Simulation summary

compound	symmetry	theory	result
Na3O8P2Sc	C2/m	r2SCAN	electron DOS mass mde 4.2 m_e; effective density of states in the conduction band at 300 K 2.2e+20 cm^-3; spacing of the two lowest CBs 0.16 eV; valence-band hole effective mass 3.3 m_e; effective hole mass for density of states calculations 4.1 m_e; effective density of states at the valence band edge at 300 K 2.1e+20 cm^-3
F6KLuTl2	I4/m	r2SCAN	electron DOS mass mde 0.99 m_e; effective density of states in the conduction band at 300 K 2.5e+19 cm^-3; spacing of the two lowest CBs 0.66 eV; valence-band hole effective mass 4.3 m_e; effective hole mass for density of states calculations 5.5 m_e; effective density of states at the valence band edge at 300 K 3.2e+20 cm^-3
AsRuTe	P21/c	r2SCAN	electron DOS mass mde 1.8 m_e; effective density of states in the conduction band at 300 K 6.2e+19 cm^-3; spacing of the two lowest CBs 0.54 eV; valence-band hole effective mass 0.69 m_e; effective hole mass for density of states calculations 0.75 m_e; effective density of states at the valence band edge at 300 K 1.6e+19 cm^-3
Ba2F6Zn	Cmce	r2SCAN	electron DOS mass mde 0.62 m_e; effective density of states in the conduction band at 300 K 1.2e+19 cm^-3; spacing of the two lowest CBs 1.19 eV; valence-band hole effective mass 5.8 m_e; effective hole mass for density of states calculations 9.4 m_e; effective density of states at the valence band edge at 300 K 7.2e+20 cm^-3
Mn3Ni2O24P6Ti	P1	r²SCAN+U	electron DOS mass mde 1.6 m_e; effective density of states in the conduction band at 300 K 5e+19 cm^-3; energy of the next same-spin conduction band above the lowest conduction band 0.22 eV; separation between Ec↑ and Ec↓ 0.79 eV; valence-band hole effective mass 12 m_e; effective hole mass for density of states calculations 11 m_e
plutonium trichloride (PuCl3)	P63/m	r2SCAN	electron DOS mass mde 17 m_e; effective density of states in the conduction band at 300 K 1.7e+21 cm^-3; energy of the next same-spin conduction band above the lowest conduction band 0.00 eV; separation between Ec↑ and Ec↓ 1.66 eV; valence-band hole effective mass 26 m_e; effective hole mass for density of states calculations 12 m_e
Fe5Ge3O12	Fdd2	r²SCAN+U	electron DOS mass mde 6.0 m_e; effective density of states in the conduction band at 300 K 3.7e+20 cm^-3; energy of the next same-spin conduction band above the lowest conduction band 0.01 eV; effective hole mass for density of states calculations 24 m_e; effective density of states at the valence band edge at 300 K 2.9e+21 cm^-3; energy separation to the next valence band of the same spin 0.08 eV
AgCu2SiF8	P-1	r2SCAN	electron DOS mass mde 12 m_e; effective density of states in the conduction band at 300 K 1e+21 cm^-3; energy of the next same-spin conduction band above the lowest conduction band 0.96 eV; separation between Ec↑ and Ec↓ 0.98 eV; effective hole mass for density of states calculations 21 m_e; effective density of states at the valence band edge at 300 K 2.3e+21 cm^-3
CrCsF6	R-3m	r²SCAN+U	electron DOS mass mde 15 m_e; effective density of states in the conduction band at 300 K 1.5e+21 cm^-3; energy of the next same-spin conduction band above the lowest conduction band 0.00 eV; separation between Ec↑ and Ec↓ 0.87 eV; valence-band hole effective mass 16 m_e; effective hole mass for density of states calculations 14 m_e
C2MgO6Rb2	R-3m	r2SCAN	electron DOS mass mde 1.5 m_e; effective density of states in the conduction band at 300 K 4.4e+19 cm^-3; spacing of the two lowest CBs 0.27 eV; valence-band hole effective mass 2.2 m_e; effective hole mass for density of states calculations 3.7 m_e; effective density of states at the valence band edge at 300 K 1.7e+20 cm^-3
Cl6CrTlZn	P312	r²SCAN+U+rVV10	electron DOS mass mde 7.5 m_e; effective density of states in the conduction band at 300 K 5.2e+20 cm^-3; energy of the next same-spin conduction band above the lowest conduction band 0.01 eV; valence-band hole effective mass 1.4 m_e; effective hole mass for density of states calculations 2.2 m_e; effective density of states at the valence band edge at 300 K 8e+19 cm^-3
Bi2PuTe6Tl3	C2/m	r²SCAN+rVV10	electron DOS mass mde 10 m_e; effective density of states in the conduction band at 300 K 8.2e+20 cm^-3; energy of the next same-spin conduction band above the lowest conduction band 0.00 eV; valence-band hole effective mass 0.80 m_e; effective hole mass for density of states calculations 0.95 m_e; effective density of states at the valence band edge at 300 K 2.3e+19 cm^-3
RbTlSbF5	Cmcm	r2SCAN	electron DOS mass mde 0.97 m_e; effective density of states in the conduction band at 300 K 2.4e+19 cm^-3; spacing of the two lowest CBs 0.06 eV; valence-band hole effective mass 4.3 m_e; effective hole mass for density of states calculations 3.8 m_e; effective density of states at the valence band edge at 300 K 1.8e+20 cm^-3
F2I4Tl2U	C2/m	r²SCAN+U	electron DOS mass mde 19 m_e; effective density of states in the conduction band at 300 K 2e+21 cm^-3; energy of the next same-spin conduction band above the lowest conduction band 0.00 eV; separation between Ec↑ and Ec↓ 0.53 eV; valence-band hole effective mass 2.6 m_e; effective hole mass for density of states calculations 1.4 m_e
Cu2Te2O5Cl2	P-4	r2SCAN	electron DOS mass mde 15 m_e; effective density of states in the conduction band at 300 K 1.5e+21 cm^-3; energy of the next same-spin conduction band above the lowest conduction band 0.03 eV; valence-band hole effective mass 15 m_e; effective hole mass for density of states calculations 13 m_e; effective density of states at the valence band edge at 300 K 1.1e+21 cm^-3
CaCl6KLa	P-31c	r²SCAN+rVV10	electron DOS mass mde 44 m_e; effective density of states in the conduction band at 300 K 7.4e+21 cm^-3; spacing of the two lowest CBs 0.00 eV; valence-band hole effective mass 5.6 m_e; effective hole mass for density of states calculations 10 m_e; effective density of states at the valence band edge at 300 K 8.5e+20 cm^-3
C5H5NO3SZn	P21/c	r²SCAN+rVV10	electron DOS mass mde 5.4 m_e; effective density of states in the conduction band at 300 K 3.1e+20 cm^-3; spacing of the two lowest CBs 0.00 eV; valence-band hole effective mass 4.6 m_e; effective hole mass for density of states calculations 6.6 m_e; effective density of states at the valence band edge at 300 K 4.2e+20 cm^-3
C24H24FeN6O2Se2	P-1	r²SCAN+rVV10	electron DOS mass mde 3.9 m_e; effective density of states in the conduction band at 300 K 1.9e+20 cm^-3; energy of the next same-spin conduction band above the lowest conduction band 0.05 eV; separation between Ec↑ and Ec↓ 0.07 eV; valence-band hole effective mass 19 m_e; effective hole mass for density of states calculations 6.0 m_e
BaO3V	Cm	r²SCAN+U	electron DOS mass mde 1.1 m_e; effective density of states in the conduction band at 300 K 2.9e+19 cm^-3; energy of the next same-spin conduction band above the lowest conduction band 0.19 eV; separation between Ec↑ and Ec↓ 0.11 eV; valence-band hole effective mass 2.6 m_e; effective hole mass for density of states calculations 5.0 m_e
AlSe4SrY	P21/m	r²SCAN+rVV10	electron DOS mass mde 0.50 m_e; effective density of states in the conduction band at 300 K 9e+18 cm^-3; spacing of the two lowest CBs 0.94 eV; valence-band hole effective mass 0.66 m_e; effective hole mass for density of states calculations 1.1 m_e; effective density of states at the valence band edge at 300 K 2.9e+19 cm^-3
SeTe2	P63mc	r²SCAN+rVV10	electron DOS mass mde 0.47 m_e; effective density of states in the conduction band at 300 K 8e+18 cm^-3; spacing of the two lowest CBs 0.38 eV; valence-band hole effective mass 0.42 m_e; effective hole mass for density of states calculations 2.2 m_e; effective density of states at the valence band edge at 300 K 8.4e+19 cm^-3
SrZr(PO4)2	P-1	r2SCAN	electron DOS mass mde 7.8 m_e; effective density of states in the conduction band at 300 K 5.5e+20 cm^-3; spacing of the two lowest CBs 0.05 eV; valence-band hole effective mass 5.4 m_e; effective hole mass for density of states calculations 5.2 m_e; effective density of states at the valence band edge at 300 K 2.9e+20 cm^-3
Sn5O(PO4)6	R-3	r2SCAN	electron DOS mass mde 0.98 m_e; effective density of states in the conduction band at 300 K 2.4e+19 cm^-3; spacing of the two lowest CBs 1.25 eV; valence-band hole effective mass 8.7 m_e; effective hole mass for density of states calculations 11 m_e; effective density of states at the valence band edge at 300 K 9.3e+20 cm^-3
BaMo3(BO3)4	C2	r²SCAN+U	electron DOS mass mde 4.5 m_e; effective density of states in the conduction band at 300 K 2.4e+20 cm^-3; energy of the next same-spin conduction band above the lowest conduction band 1.14 eV; valence-band hole effective mass 27 m_e; effective hole mass for density of states calculations 17 m_e; effective density of states at the valence band edge at 300 K 1.8e+21 cm^-3